Simulation summary

crystal	symmetry	system	method	result
ordered MnAl0.5Ga0.5	P4/mmm	-	DFT-HSE06	magnetic moment 2.02 μB/atom
CdCl6RbSb	P312	biaxially strained by +1.2% in the (0001) plane	BLYP	calculated band gap 3.45 eV